compound & symmetry & case & method & remark & workfunction [eV] & measured \\
\hline
Ir4Co5 (100) surface & No. 139 & slab thickness = 7.7 Å & PBEsol & - & 4.69 & - \\
SrRhBi & P21/m & (010) surface, 11.3 Å film & optB86b-vdW & - & 3.60 & - \\
CaZn4Al2 (101) surface & No. 139 & slab thickness = 8.2 Å & r2SCAN+D3(BJ)-ATM & - & 4.46 & - \\
Au2PdSn (100) surface & No. 119 & slab thickness = 4.1 Å & PBEsol & - & 4.65 & - \\
LuPo (110) surface & No. 225 & slab thickness = 6.5 Å & r2SCAN+SOC & - & 3.24 & - \\
La3PSe2 (010) surface & No. 12 & slab thickness = 6.4 Å & HSE06 & doubtful & 2.57 & - \\
LaCu2P2 & - & (10-11) film, about 12 Å thick (on the ordered crystal's own axes), with Zr for the outermost La & PBEsol & - & 4.89 & - \\
Ir7Rh2 & P-31m & (11-20) surface, 9.4 Å film & PBEsol & - & 5.34 & - \\
Sn (110) surface & No. 205 & slab thickness = 8.5 Å & r2SCAN & doubtful: the cells may differ in a second way, such as a distortion that only some of them made, so their differences needn't come from the stated change & 4.21 & Sn (I41/amd): work function = 4.37 eV \\
FePd2Zn (110) surface & No. 123 & slab thickness = 3.9 Å & r2SCAN & - & 4.58 & - \\
ScZnIn (11-20) surface & No. 186 & slab thickness = 8.9 Å & HSE06 & - & 4.41 & - \\
YNi4GaAl2 & R-3m & (10-10) surface, 3.5 Å film & HSEsol & - & 3.58 & - \\